{"compound": "monoclinic Sn3GeO5", "space_group": "P2_1, monoclinic", "system": "temperature: 300, carriers: holes, doping: 19", "method": "AMSET in r²SCAN", "mobility of holes at 300 K by AMSET [cm²/(V s)]": 10, "Seebeck coefficient with 10¹⁹ holes per cm³ at 300 K by AMSET [μV/K]": 256, "peak power factor with holes at 300 K by AMSET [μW/(cm K²)]": 4.6}